Computed values

| crystal | method | remark | result |
|---|---|---|---|
| CHCHCHCHCHO on the (110) surface of molybdenum | rev-vdW-DF2 | this method missed its lab check | formation energy (against CH4(g), H2O(g) and H2(g)) 2.87 eV |
| CCHC(C)CHCHCC on the (0001) surface of ruthenium | r2SCAN+rVV10//rev-vdW-DF2 | the same calculation in rev-vdW-DF2 missed its lab check | formation energy (against CH4(g) and H2(g)) 9.13 eV |